At the PBEsol ΔSCF on r2SCAN+rVV10 geometries level, an O atom (in C11H19O2; bonded to C, and to Cu of the surface; one of 2 alike) of reacted 2,2,6,6-tetramethyl-3,5-heptanedione (enol) (split into C11H19O2 (on Cu) and H (on O)) on bare Cu2O(111) (coverage 0.81 per nm²) (remark: not checked against measurements; another termination may be more stable; the surface is metastable, as it has a lower form; includes a rearrangement of the slab; other products may be lower; less sure, as electrons probably drifted into a level that the hole pulls down) shows a core-level O 1s binding-energy shift (relative to O bonded to C in gaseous Hthd) of -0.17 eV.
According to r2SCAN ΔSCF on HSE06 geometries, an O atom (bonded to 3 Hf at 2.06 to 2.12 Å; 3.6 Å from the defect's centre; 2.0 Å into the amorphous HfO2 from the interface) at an O vacancy with added H (charge +1; at the interface) in a stack of a-HfO2-coated a-SiO2 (remark: atoms' shifts narrowly missed their lab check; one small model of the interface) has an EB − ⟨EB⟩ for O 1s (average taken inside the amorphous HfO2 without the defect) of 0.41 eV.
At the r2SCAN ΔSCF level, an O atom (neighbours Ga at 1.83 Å (which has 4 O), Ga at 1.84 Å (4 O), Zn at 1.94 Å (4 O); 2.25 Å from the defect) at an O vacancy (charge 0; the missing O was bonded to 2 Ga and 1 Zn; nearest metals Ga at 1.4 Å, Ga at 1.7 Å, Zn at 2.3 Å, Ga at 3.1 Å and Ga at 3.1 Å) in amorphous oxide of Ga and Zn in the atomic ratio 2:1 (remark: not checked against measurements; a learned potential made the glass) shows an oxygen 1s core-level binding energy minus its mean value in the film without defects of 0.31 eV.
According to r2SCAN ΔSCF on r2SCAN+rVV10 geometries, an O atom (bonded to 3 Ta of the surface; one of 2 alike) of reacted O2 (split into 2 × O (on Ta)) on bare Ta(110) (coverage 0.81 per nm²) (remark: not checked against measurements; other products may be lower) has a XPS chemical shift of O 1s vs. O bonded to 2 H in H2O(g) (adsorbate-free surface work function added) of -4.42 eV, an initial-state O 1s binding energy shift (vs. O bound to 2 H in gaseous H2O, work function of the adsorbate-free surface added) of 1.34 eV and a final-state (FS) term of the O 1s CLS (ref. O bound to 2 H in H2O gas, adsorbate-free surface WF added) of -5.76 eV.